First-principles data

* TiSnS3Se, sheet: HISS (remark: doubtful) conduction band minimum below the vacuum level 6.29 eV
* Mn6Co5Ga in Cmmm, No. 65: HSE06 hybrid DFT (remark: doubtful: it includes the strain energy of another functional's geometry) enthalpy of formation -0.15 eV atom⁻¹
* (100)-oriented FrCdP surface in P4/nmm, No. 129, slab thickness = 6.7 Å: HSE06 hybrid DFT calculated smallest valence-to-conduction band gap at the same k-point 0.898 eV
* Ba4PbAt4, thin (001)-oriented layer, approximately 11 Å thick, indexed in the ordered unit cell, with Br on the outermost At sites: r2SCAN meta-GGA calculated smallest valence-to-conduction band gap at the same k-point 0.709 eV
* ScZn2Ga in P4/mmm, No. 123, neutral Va_Ga, 32-atom supercell, referenced to the pure elements: HSE06 hybrid DFT (remark: doubtful: it includes the strain energy of another functional's geometry) defect formation enthalpy ΔH_f 1.83 eV
* Co4Ga3Ge in P4/mmm, No. 123, Fe_Co (8-fold site), 1/16 substitution: DFT (PBEsol) density of states within about 0.4 eV of the Fermi energy 0.578 states/eV per atom, net spin magnetization integrated over the cell 5.057 μB, maximum site-projected spin moment 0.591 μB
* Hf3Ta2NbC6 in P3m1, No. 156, Sc_Ta (site 1 of 2), 1/6 substitution: OFR2 density of states within about 0.4 eV of the Fermi energy 0.252 states/eV per atom
* (10-10)-oriented YScN2 surface in R-3m, No. 166, slab thickness = 3.8 Å: HSE06 hybrid DFT (remark: doubtful: it includes the strain energy of another functional's geometry) γ_surf 1.96 J/m2
* NaScBi2O6 in R3, No. 146, neutral O_i, supercell size: 30 atoms: r2SCAN meta-GGA (remark: doubtful) calculated maximum gap around the Fermi energy 1.894 eV
* (001)-oriented KLiCu2Cl4 surface in I222, No. 23, slab thickness = 8.0 Å: DFT (PBEsol) γ_surf 0.10 J/m2
* Co2Pt5Ni3 in C2/m, (100) surface, 12.2 Å film: EAM (force field) γ_surf 2.72 J/m2
* Sr2CaO3 in P-3m1, No. 164: rigid-ion Morse (force field) elastic tensor component C44 65.93 GPa, isotropic Poisson ratio (VRH) 0.270, longitudinal acoustic velocity (polycrystalline average) 5.742 km s⁻¹, polycrystalline shear wave velocity 3.224 km s⁻¹, θ_D from the mean sound velocity 425.9 K